Task: estimate the optB88-vdW//r2SCAN+rVV10 result for the reaction Ru(EtCp)2 → C14H17Ru* + H* (by C-H scission; Ru(EtCp)2 = bis(ethylcyclopentadienyl)ruthenium) at a full inhibitor layer of thiophene (bound by thiophene → C4H3S* + ½ H2; 4.7 per nm²), less one molecule per cell, on clean copper (111) surface (in-plane cell area 1.48 nm²) (remark: not checked against measurements).
Answer: ΔE$_{TS}$ (vs. separated reactants) 0.96 eV, activation energy E$_a$ referenced to the adsorbed state 2.07 eV, E$_{TS}$(inhibited) − E$_{TS}$(uninhibited), each at its best site 0.79 eV and reaction energy with the products still adsorbed, referenced to the separated reactants 0.27 eV

Task: estimate the rev-vdW-DF2//r2SCAN+rVV10 result for the reaction Ru(cymene)(chd) → Ru(chd)* + cymene* (Ru(cymene)(chd) = (1,3-cyclohexadiene)(p-cymene)ruthenium) at a full inhibitor layer of acetylacetone (enol) (bound by Hacac → C5H7O2* + ½ H2; 3.4 per nm²), less one molecule per cell, on clean TiN (100) facet (in-plane cell area 1.78 nm²) (remark: not checked against measurements; from a constrained structure, not a true saddle; its electronic state is in doubt).
Answer: activation energy E$_a$ referenced to the adsorbed state 5.42 eV

Task: estimate the r2SCAN+rVV10 result for the reaction C4H9S* + H* → BuSH at a full inhibitor layer of butanethiol (bound by BuSH + OH* → C4H9S* + H2O; 3.8 per nm²) on OH-terminated monoclinic HfO$_2$($\bar{1}$11) (2.3 terminal and 2.3 bridging OH nm⁻²) (in-plane cell area 1.31 nm²) (remark: the saddle may be that of another motion).
Answer: d$_{TS}$(H–S) of the bond formed in the reaction 1.34 Å, O–H separation at the saddle point for the bond that breaks 4.25 Å, S–Hf separation at the saddle point for the bond that breaks 2.73 Å, minimum possible magnitude of the transition state's imaginary frequency 199 cm^-1 and zero-point vibrational energy correction to the reaction barrier -0.07 eV

Q: What does transition-state theory on optB88-vdW//r2SCAN+rVV10 give for the reaction Ru(acac)2(CO)2 → Ru(acac)(CO)2* + acac* (Ru(acac)2(CO)2 = bis(acetylacetonato)dicarbonylruthenium) at a full inhibitor layer of butanethiol (bound by BuSH → C4H9S* + ½ H2; 5.7 per nm²), less one molecule per cell, on clean ruthenium (0001) surface (supercell area 1.57 nm², p$_{gas}$ = 10 Pa) (remark: not checked against measurements; from a constrained structure, not a true saddle; the final products' energy is unknown; with estimated vibrations)?
A: The log10(r$_{net}$ / s⁻¹) per site at 150 °C, competing reactions neglected is -43.5, the log10(r$_{net}$ / s⁻¹) per site at 250 °C, competing reactions neglected is -35.9 and the log10(r$_{net}$ / s⁻¹) per site at 350 °C, competing reactions neglected is -30.6.